First-principles data

Formula	Space group	Theory	Result
Ba4Sr3In intermetallic	P4/mmm, no. 123	r2SCAN meta-GGA	5p-projected electron count per Ba site in the occupied bands 6.0; normalized first moment of the occupied Ba 5p projected density of states about E_F -14.61 eV; 5s-projected electron count per In site in the occupied bands 1.7; normalized first moment of the occupied In 5s projected density of states about E_F -5.00 eV; 5p-projected electron count per In site in the occupied bands 2.9; normalized first moment of the occupied In 5p projected density of states about E_F -1.00 eV
Ni2Rh4Sn2B	I4/mmm	r2SCAN meta-GGA	5p-projected electron count per Sn site in the occupied bands 2.5; normalized first moment of the occupied Sn 5p projected density of states about E_F -4.36 eV; 2p-projected electron count per B site in the occupied bands 2.4; normalized first moment of the occupied B 2p projected density of states about E_F -5.06 eV
Sc2Ni12Si7	P-3	r2SCAN meta-GGA	3d-projected electron count per Sc site in the occupied bands 2.0; normalized first moment of the occupied Sc 3d projected density of states about E_F -2.56 eV; 3d-projected electron count per Ni site in the occupied bands 8.9; normalized first moment of the occupied Ni 3d projected density of states about E_F -2.53 eV; 3p-projected electron count per Si site in the occupied bands 3.1; normalized first moment of the occupied Si 3p projected density of states about E_F -4.38 eV
cesium uranium chloride (Cs3UCl8)	P63mc, no. 186	r2SCAN+U	5p-projected electron count per Cs site in the occupied bands 6.0; DOS-weighted average of E − E_VBM over occupied Cs 5p states -6.22 eV; 6d-projected electron count per U site in the occupied bands 2.4; 5f-projected electron count per U site in the occupied bands 2.6; DOS-weighted average of E − E_VBM over occupied U 5f states -1.38 eV; 3p-projected electron count per Cl site in the occupied bands 5.4
LaPdPt4	P-6m2	r2SCAN meta-GGA	5d-projected electron count per Pt site in the occupied bands 8.9; normalized first moment of the occupied Pt 5d projected density of states about E_F -3.34 eV
LaSbP2	Cm, no. 8	r2SCAN meta-GGA	3p-projected electron count per P site in the occupied bands 3.7; normalized first moment of the occupied P 3p projected density of states about E_F -2.69 eV
rubidium chromium chloride (RbCr2Cl6)	P-31m, no. 162	r2SCAN+U+rVV10	4p-projected electron count per Rb site in the occupied bands 6.0; DOS-weighted average of E − E_VBM over occupied Rb 4p states -11.08 eV; 3d-projected electron count per Cr site in the occupied bands 4.5; DOS-weighted average of E − E_VBM over occupied Cr 3d states -3.43 eV; 3p-projected electron count per Cl site in the occupied bands 5.5; DOS-weighted average of E − E_VBM over occupied Cl 3p states -4.24 eV
gold tin antimonide (Au3Sn2Sb)	C2/c, no. 15	r2SCAN meta-GGA	5d-projected electron count per Au site in the occupied bands 9.6; normalized first moment of the occupied Au 5d projected density of states about E_F -4.93 eV; 5s-projected electron count per Sn site in the occupied bands 1.7; normalized first moment of the occupied Sn 5s projected density of states about E_F -7.02 eV; 5p-projected electron count per Sn site in the occupied bands 2.6; normalized first moment of the occupied Sn 5p projected density of states about E_F -3.37 eV
CeRu2Al10 intermetallic	Cmcm, no. 63	r2SCAN meta-GGA	3p-projected electron count per Al site in the occupied bands 2.1; normalized first moment of the occupied Al 3p projected density of states about E_F -3.95 eV
rubidium silver zirconium selenide (Rb2Ag2ZrSe4)	C222, no. 21	r2SCAN+rVV10	4p-projected electron count per Rb site in the occupied bands 6.0; DOS-weighted average of E − E_VBM over occupied Rb 4p states -10.96 eV; 4d-projected electron count per Ag site in the occupied bands 9.8; DOS-weighted average of E − E_VBM over occupied Ag 4d states -3.59 eV; 4d-projected electron count per Zr site in the occupied bands 2.9; 4p-projected electron count per Se site in the occupied bands 4.8
yttrium nickel gold oxide (YNi4Au3O12)	Im-3, no. 204	r2SCAN+U	4d-projected electron count per Y site in the occupied bands 1.1; normalized first moment of the occupied Y 4d projected density of states about E_F -3.38 eV; 3d-projected electron count per Ni site in the occupied bands 8.1; normalized first moment of the occupied Ni 3d projected density of states about E_F -3.58 eV; 5d-projected electron count per Au site in the occupied bands 8.7; normalized first moment of the occupied Au 5d projected density of states about E_F -3.84 eV
Ba3IrIn3 intermetallic	C2/m, no. 12	r2SCAN meta-GGA	5p-projected electron count per Ba site in the occupied bands 5.9; normalized first moment of the occupied Ba 5p projected density of states about E_F -13.99 eV; 5d-projected electron count per Ir site in the occupied bands 8.4; normalized first moment of the occupied Ir 5d projected density of states about E_F -1.96 eV; 5s-projected electron count per In site in the occupied bands 1.5; normalized first moment of the occupied In 5s projected density of states about E_F -5.22 eV